{"compound": "tetragonal CoPd3", "space_group": "I4/mmm", "system": "(100) slab, 5.7 Å film", "method": "HSE06", "D(E) averaged from about 0.2 eV below to about 0.2 eV above E_F [states/eV per atom]": 0.331, "spin polarization near the Fermi level [%]": -33.51, "maximum site-projected spin moment [μB]": 2.634}
{"compound": "tetragonal Cr3Pd2", "space_group": "I4/mmm", "system": "(110) slab, 5.9 Å film", "method": "LDA", "remark": "doubtful: the cells may be in different spin or electronic states, so their differences needn't come from the stated change", "work function Φ [eV]": 5.0}
{"compound": "MnPt3Sb8", "space_group": "R-3", "method": "HSE06", "remark": "not the ground state", "net magnetic moment μ [μ_B/atom]": 0.3}
{"compound": "K2NaNbO4", "space_group": "I-4", "system": "(100) surface, 5.7 Å film", "method": "r2SCAN", "E_vac − E_CBM [eV]": 0.5}